Simulation summary

| crystal | theory | remark | barrier along the proposed path, relative to the gas-phase reactant [eV] |
|---|---|---|---|
| dissociation of adsorbed SiHI<sub>3</sub> into adsorbed SiHI<sub>2</sub> and I on Mo(321) | rev-vdW-DF2 | this method missed its lab check; it probably has a faster way to split; no saddle, as the path falls straight to the products; a reactant or product has no intact minimum; further bonds break past the saddle | -5.19 |